## Hf$_{0.5}$Zr$_{0.5}$O$_2$ (polar orthorhombic, No. 29) doped with Ca and Ta on 6.25% and 12.5% of the cation sites respectively, stress-free, one quasi-random Hf13Zr13Ta4Ca2O64 cell
r2SCAN+rVV10 results
volume per cation site: 33.51 Å³
mean polar displacement of the anions from their fluorite sites: 0.283 Å

## zinc blende AlN with C on 4.17% of the anion sites and O on 4.17% of the anion sites, stress-free, Al48C2N44O2 cell
r2SCAN+rVV10 results
volume per cation site: 20.92 Å³

## ZrO$_2$ (polar orthorhombic, No. 29) doped with Ca and Nb on 6.25% and 12.5% of the cation sites respectively, stress-free, one quasi-random Zr26Nb4Ca2O64 cell, uniform polarization reversal with oxygen crossing the cation planes, through Pbcm
r2SCAN+rVV10 results
volume per cation site (at the transition state): 33.19 Å³
computed band gap (at the transition state): 3.28 eV

## zinc blende Al0.67Sc0.33N with Hf on 8.33% of the cation sites and C on 8.33% of the anion sites, stress-free, one quasi-random Al28Sc16Hf4C4N44 cell
r2SCAN+rVV10 results
volume per cation site: 24.21 Å³

## HfO$_2$ in the tetragonal P42/nmc phase with 12.5% scandium and 6.25% tungsten substitution on the cation sublattice, stress-free, one quasi-random Hf26Sc4W2O64 cell
r2SCAN+rVV10 results
remark: the tetragonal cell is distorted, and is tetragonal only on average
volume per cation site: 33.00 Å³

## (In, Gd)-codoped w-AlN with In on 12.5% and Gd on 12.5% of cation sites, stress-free, one quasi-random Al36In6Gd6N48 cell, lowest unconstrained path found for polarization reversal in 48 formula units
r2SCAN+rVV10 results
remark: 4f levels left out
volume per cation site (at the transition state): 24.20 Å³
c/a ratio (at the transition state): 1.619
computed band gap (at the transition state): 2.84 eV

## polar orthorhombic (Pca21) HfO2 with La on 6.25% of the cation sites and compensating vacancies on 1.56% of the O sites, (001) film at +1% biaxial strain, one quasi-random Hf30La2O63 cell, uniform polarization reversal with oxygen crossing the cation planes, through Pbcm
r2SCAN+rVV10 results
volume per cation site (at the transition state): 33.46 Å³
computed band gap (at the transition state): 3.87 eV

## polar orthorhombic (Pca21) ZrO2 with Nd on 6.25% of the cation sites and compensating vacancies on 1.56% of the O sites, (001) film at -2% biaxial strain, one quasi-random Zr30Nd2O63 cell, lowest unconstrained path found for polarization reversal in 32 formula units
r2SCAN+rVV10 results
remark: 4f levels left out
volume per cation site (at the transition state): 33.45 Å³
computed band gap (at the transition state): 4.00 eV

## HfO$_2$ (polar orthorhombic, No. 29) doped with Y and P on 6.25% and 6.25% of the cation sites respectively, stress-free, one quasi-random Hf28Y2P2O64 cell, uniform polarization reversal through the tetragonal structure
r2SCAN+rVV10 results
remark: the tetragonal structure is distorted
volume per cation site (at the transition state): 33.52 Å³
computed band gap (at the transition state): 4.50 eV

## (Zn, Si)-codoped w-GaN with Zn on 8.33% and Si on 8.33% of cation sites, (0001) film at 0% biaxial strain, one quasi-random Ga40Zn4Si4N48 cell, lowest unconstrained path found for polarization reversal in 48 formula units
r2SCAN+rVV10 results
volume per cation site (at the transition state): 22.78 Å³
c/a ratio (at the transition state): 1.664
computed band gap (at the transition state): 1.98 eV

## HfO$_2$ (polar orthorhombic, No. 29) doped with Sr and Ta on 6.25% and 12.5% of the cation sites respectively, stress-free, one quasi-random Hf26Ta4Sr2O64 cell, uniform polarization reversal with oxygen crossing the cation planes, through Pbcm
r2SCAN+rVV10 results
volume per cation site (at the transition state): 32.94 Å³
computed band gap (at the transition state): 3.78 eV

## layered hexagonal phase of AlN containing strontium at 4.17% and titanium at 4.17% of the cation sites, constrained to stay flat, stress-free, one quasi-random Al44Sr2Ti2N48 cell
r2SCAN+rVV10 results
volume per cation site: 20.30 Å³
c/a ratio: 1.264

## wurtzite AlN with Zn on 16.7% of the cation sites and Ti on 16.7% of the cation sites, (0001) film at +3% biaxial strain, one quasi-random Al32Zn8Ti8N48 cell, uniform polarization reversal through the layered hexagonal structure
r2SCAN+rVV10 results
volume per cation site (at the transition state): 20.03 Å³
c/a ratio (at the transition state): 1.337
computed band gap (at the transition state): 0.34 eV

## zinc blende ZnO co-doped with 16.7% Li and 16.7% Sc on the cation sites, stress-free, one quasi-random Zn32Li8Sc8O48 cell
r2SCAN+rVV10 results
volume per cation site: 23.65 Å³

## layered hexagonal (held flat) GaN with Mg on 16.7% of the cation sites and Si on 16.7% of the cation sites, clamped to the wurtzite phase's (0001) plane at 0% biaxial strain, one quasi-random Ga32Mg8Si8N48 cell
r2SCAN+rVV10 results
volume per cation site: 21.33 Å³
c/a ratio: 1.554
mean in-plane stress (positive if tensile): -18.4 GPa

## tetragonal (P42/nmc) phase of HfO$_2$ doped with Nd on 6.25% of cation sites, with 1.56% of the O sites vacant for charge compensation, clamped to the polar phase's (111) plane at -2% biaxial strain, in its own lowest orientation, one quasi-random Hf30Nd2O63 cell
r2SCAN+rVV10 results
remark: the tetragonal cell is distorted, and is tetragonal only on average
volume per cation site: 33.18 Å³
mean in-plane stress (positive if tensile): -3.6 GPa

## La-substituted polar orthorhombic Hf$_{0.75}$Zr$_{0.25}$O$_2$ with La on 6.25% of cation sites and 1.56% of the O sites vacant to compensate it, stress-free, one quasi-random Hf23Zr7La2O63 cell, uniform polarization reversal with oxygen crossing the cation planes, through Pbcm
r2SCAN+rVV10 results
volume per cation site (at the transition state): 33.29 Å³
computed band gap (at the transition state): 4.00 eV

## cation-deficient wurtzite AlN with 2.08% of cation sites vacant to compensate Hf on 6.25% of cation sites, (0001) film at +2% biaxial strain, one quasi-random Al44Hf3N48 cell, lowest unconstrained path found for polarization reversal in 48 formula units
r2SCAN+rVV10 results
volume per cation site (at the transition state): 22.09 Å³
c/a ratio (at the transition state): 1.555
computed band gap (at the transition state): 2.96 eV

## layered hexagonal phase of GaN containing lithium at 4.17% and tantalum at 4.17% of the cation sites, constrained to stay flat, stress-free, one quasi-random Ga44Li2Ta2N48 cell
r2SCAN+rVV10 results
volume per cation site: 22.32 Å³
c/a ratio: 1.419

## (Zn, Hf)-codoped w-Al$_{0.67}$Sc$_{0.33}$N with Zn on 4.17% and Hf on 4.17% of cation sites, stress-free, one quasi-random Al28Sc16Hf2Zn2N48 cell, uniform polarization reversal through the layered hexagonal structure
r2SCAN+rVV10 results
volume per cation site (at the transition state): 22.50 Å³
c/a ratio (at the transition state): 1.290
computed band gap (at the transition state): 1.93 eV

## Pca2₁ Hf$_{0.5}$Zr$_{0.5}$O$_2$ with an uncompensated oxygen-vacancy concentration of 1.56% of the O sublattice, (001) film at +2% biaxial strain, one quasi-random Hf16Zr16O63 cell, lowest unconstrained path found for polarization reversal in 32 formula units
r2SCAN+rVV10 results
remark: the saddle is unconfirmed
volume per cation site (at the transition state): 34.78 Å³
computed band gap (at the transition state): 1.73 eV

## Lu-substituted polar orthorhombic HfO$_2$ with Lu on 6.25% of cation sites and 1.56% of the O sites vacant to compensate it, (111) film at +2% biaxial strain, one quasi-random Hf30Lu2O63 cell
r2SCAN+rVV10 results
volume per cation site: 34.14 Å³
mean polar displacement of the anions from their fluorite sites: 0.251 Å
mean in-plane stress (positive if tensile): 6.7 GPa

## polar o-Hf$_{0.5}$Zr$_{0.5}$O$_2$ co-doped with cation-site Al (3.12%) and anion-site H (1.56%), stress-free, one quasi-random Zr16Hf15AlO63H cell, uniform polarization reversal through the tetragonal structure
r2SCAN+rVV10 results
volume per cation site (at the transition state): 33.44 Å³
computed band gap (at the transition state): 4.74 eV

## polar orthorhombic (Pca21) Hf0.5Zr0.5O2 with Be on 3.12% of the cation sites and compensating vacancies on 1.56% of the O sites, (111) film at +2% biaxial strain, one quasi-random Zr16Hf15BeO63 cell, lowest unconstrained path found for polarization reversal in 32 formula units
r2SCAN+rVV10 results
remark: the saddle is unconfirmed
volume per cation site (at the transition state): 34.09 Å³
computed band gap (at the transition state): 4.40 eV